[PET-MAD, on structures that it relaxed and DFT didn't] Bi₂Ni₂CoS₂(1 0 1) surface (I2₁2₁2₁, no. 24) (remark: on the second side of (101), next to Co and Ni): MLIP energy of adjacent coadsorbed H₂ fragments (MLIP-relaxed structures) = 0.50 eV
[PET-MAD, on structures that it relaxed and DFT didn't] Co₄Ge₃As(0 1 1) surface (Pm, no. 6) (remark: on the GeAs side of (011), next to Co and Ge): MLIP energy of adjacent coadsorbed H₂ fragments (MLIP-relaxed structures) = -0.25 eV